DFT results

## BeZrP (P63/mmc), without spin polarization
r²SCAN results
energy of formation: -0.89 eV per atom

## LaHTe (P-6m2)
GGA-PBE results
calculated band gap: 1.69 eV

## TiNiAs (F-43m)
r²SCAN results
net moment: 0.00 μB per atom

## titanium trifluoride (TiF3) (C2/c)
r2SCAN+U results
density: 3.15 g/cm³
energy above competing phases: -182 meV/atom
expt.: TiF3 (R-3c): density = 2.98 g/cm³

## PdNiRb2F6 (R3m)
HSE results
band gap by HSE06: 4.06 eV

## AuNi4Hf (F-43m)
r²SCAN results
density: 13.17 g/cm³
energy above competing phases: -88 meV/atom
cohesive energy: 5.16 eV/atom
states at Fermi level: 0.62 per eV per atom

## FeCsO2 (I-42d), transition: Néel
PBE force theorem, Monte Carlo results
Néel temperature by the force theorem: 1614 K

## CrYBr (P-3m1)
r2SCAN+rVV10 results
calculated band gap: 0.00 eV